Within PBEsol on HSE06 geometries, Ta on Al's site in wurtzite AlN (space group P63mc) (charge -1, spin 3/2, about Cs symmetry) (remark: sensitive to the k-mesh) is found to have a total net spin on aluminum atoms of 0.70 electrons, a total net spin on nitrogen atoms of 0.83 electrons and a total net spin on tantalum atoms of 1.48 electrons.
Ir at the Al position in α-Al2O3 (space group R-3c) (net charge +2, spin quantum number 1, approx. C1 local symmetry) was studied in r2SCAN on HSE06 geometries, where its total net spin on aluminum atoms equals 0.03 electrons, its total net spin on iridium atoms equals 1.13 electrons and its total net spin on oxygen atoms equals 0.83 electrons.